Simulation summary

Calculations on rhombohedral BaNb₂V₂O₁₁ (space group R-3m, rhombohedral) with PBE+U yield a total magnetic moment per atom of 0.0 Bohr magnetons per atom.
With PBEsol, we obtain for orthorhombic Cd₂MnS₃ (space group Imm2, orthorhombic) (uniaxial ε_[010] = +2.25%, ε⊥ = 0) a total magnetic moment per atom of 0.8 Bohr magnetons per atom.
Calculations on cubic CuNi₂O₄ (space group Fd-3m, cubic) (under biaxial strain of -0.8% in the (001) plane) with PBEsol yield a total magnetic moment per atom of 0.1 Bohr magnetons per atom.
Calculations on trigonal FePtNi (space group P3m1, trigonal) with PBEsol yield a total magnetic moment per atom of 1.3 Bohr magnetons per atom.
With r²SCAN, we obtain for Mn7SbO12 (space group Cm) a total magnetic moment per atom of 1.4 Bohr magnetons per atom.
With PBE, we obtain for trigonal LaYV₂O₆ (space group P-3m1, trigonal) (magnetic moments reversed on every other (0001) plane) a total magnetic moment per atom of 0.0 Bohr magnetons per atom.
With PBE+U, we obtain for orthorhombic LiMn₂O₃F (space group Pnma, orthorhombic) a total magnetic moment per atom of 1.1 Bohr magnetons per atom.
Calculations on rhombohedral ScYTi₂O₆ (space group R32, rhombohedral) (at 4.5 GPa) with PBEsol yield a total magnetic moment per atom of 0.2 Bohr magnetons per atom.
Calculations on trigonal TiMoN₂ (space group P3m1, trigonal) with r²SCAN yield a total magnetic moment per atom of 0.1 Bohr magnetons per atom.
With r²SCAN, we obtain for L12 NiPt₃ (space group Pm-3m, cubic) (remark: doubtful) a total magnetic moment per atom of 0.4 Bohr magnetons per atom.
Calculations on calcite-type nickel carbonate (under biaxial strain of -0.5% in the (0001) plane) with WC yield a total magnetic moment per atom of 0.0 Bohr magnetons per atom.
Calculations on rhombohedral RhCo (space group R-3m, rhombohedral) with PBEsol (remark: doubtful) yield a total magnetic moment per atom of 1.0 Bohr magnetons per atom.
With PBE, we obtain for rhombohedral AlV₃O₆ (space group R3, rhombohedral) a total magnetic moment per atom of 0.6 Bohr magnetons per atom.
Calculations on Mo6NiS8 (space group R-3) (at 4 GPa) with PBEsol yield a total magnetic moment per atom of 0.0 Bohr magnetons per atom.
With r²SCAN, we obtain for rhombohedral Fe₂CoPt (space group R3m, rhombohedral) a total magnetic moment per atom of 2.0 Bohr magnetons per atom.
In experiments on Pt3Fe (disordered fcc, Fm-3m), the saturation moment per atom is 1 μB (disordered by cold working, low temperature). Calculations on L12 Pt₃Fe (space group Pm-3m, cubic) with PBE (remark: not the ground state) yield a total magnetic moment per atom of 1.1 Bohr magnetons per atom.
Calculations on a freestanding sheet of NiCrS₂Br₂ with optB86b-vdW yield a total magnetic moment per atom of 0.5 Bohr magnetons per atom.
With HSE06, we obtain for Sc2MnS4 (space group Fd-3m) a total magnetic moment per atom of 0.7 Bohr magnetons per atom.
With PBE+U, we obtain for Gd2Mn2Al (space group Cmce) a total magnetic moment per atom of 2.0 Bohr magnetons per atom.
Calculations on BaMnSb2 (space group I4/mmm) (+1% biaxial strain in the (001) plane) with PBEsol yield a total magnetic moment per atom of 0.0 Bohr magnetons per atom.
Calculations on orthorhombic ZnNi₂O₄ (space group Imma, orthorhombic) with PBE yield a total magnetic moment per atom of 0.1 Bohr magnetons per atom.
With PBE, we obtain for rhombohedral Co₃NiSb₁₂ (space group R-3, rhombohedral) a total magnetic moment per atom of 0.0 Bohr magnetons per atom.
Calculations on VPt2Se4Te2 (space group P-3m1) (at 6 GPa) with MS2 yield a total magnetic moment per atom of 0.2 Bohr magnetons per atom.
With r²SCAN, we obtain for ScZr2V (space group Pmm2) a total magnetic moment per atom of 0.4 Bohr magnetons per atom.